DFT results

- Li16Ta2N8O (space group R-3): MACE-MPA-0 (machine-learned potential) cell volume per atom 9.9 Å³ per atom